DFT results

crystal & symmetry & case & method & remark & result \\
\hline
monoclinic CoNi3Ge4 & Pm & uniaxially strained by -3% along [001], zero transverse strain & LDA & - & density of states within about 0.2 eV of the Fermi level 0.323 states/eV per atom \\
TaS2 (tantalum disulfide) & - & two-dimensional structure & PBE & - & density of states within about 0.2 eV of the Fermi level 0.512 states/eV per atom \\
tetragonal LaFe2Si2 & I4/mmm & - & PBE & - & density of states within about 0.2 eV of the Fermi level 0.688 states/eV per atom; Drude plasma energy (mean over directions) 3.377 eV; Drude plasma energy (in the basal plane) 2.674 eV; Drude plasma energy (along c) 4.461 eV; resistivity times mean free path, ρλ (mean over directions) 15.46 10⁻¹⁶ Ω m²; resistivity times mean free path, ρλ (in the basal plane) 23.95 10⁻¹⁶ Ω m² \\
orthorhombic CoNi3B2 & Fmm2 & -1% [001] uniaxial strain & PBEsol & - & density of states within about 0.2 eV of the Fermi level 0.710 states/eV per atom; spin polarisation near the Fermi level -14.72 %; largest spin moment on one atom 0.553 μB; energy relative to the unstrained cell 0.968 meV/atom; uniaxial stress, positive in tension -3.915 GPa \\
orthorhombic VSnS4 & Cmmm & at 3 GPa & PBEsol & - & density of states within about 0.2 eV of the Fermi level 0.364 states/eV per atom; spin polarisation near the Fermi level 60.52 %; largest spin moment on one atom 1.074 μB \\
orthorhombic HfSn & Pnma & - & SCAN & doubtful & density of states within about 0.2 eV of the Fermi level 0.223 states/eV per atom \\
fcc indium & - & - & SCAN & - & density of states within about 0.2 eV of the Fermi level 0.399 states/eV per atom; mean Fermi velocity 15.92 10⁵ m/s \\
orthorhombic SnPb3Ge4 & Pmm2 & - & PBEsol & - & density of states within about 0.2 eV of the Fermi level 0.138 states/eV per atom \\
B2 ZrRu & Pm-3m & at 2 GPa & PBE & - & density of states within about 0.2 eV of the Fermi level 0.297 states/eV per atom \\
delta-Pd2Al3 & - & +3% (11-20) biaxial strain & PBE & - & density of states within about 0.2 eV of the Fermi level 0.242 states/eV per atom \\
tetragonal TaMoCo6 & P4/mmm & - & PBEsol & - & density of states within about 0.2 eV of the Fermi level 0.958 states/eV per atom \\
B2 AuZn & Pm-3m & at 15 GPa & PBEsol & - & density of states within about 0.2 eV of the Fermi level 0.225 states/eV per atom; mean Fermi velocity 14.74 10⁵ m/s; Drude plasma energy (mean over directions) 9.814 eV; resistivity times mean free path, ρλ (mean over directions) 7.766 10⁻¹⁶ Ω m² \\